First-principles data

[r²SCAN] ZrInSn (Cmcm), (131) surface: surface energy per unit area = 1.04 J m⁻²
[r²SCAN] Lu8Y7SbO24 (P-3m1), (10-12) surface: surface energy per unit area = 1.50 J m⁻²
[r²SCAN+rVV10] orthorhombic Pt3SnBi2 (Cmcm), (110) face: surface energy per unit area = 0.99 J m⁻²
[r²SCAN+rVV10] monoclinic Cd2Ge2AsP3 (C2), (210) face: surface energy per unit area = 0.85 J m⁻²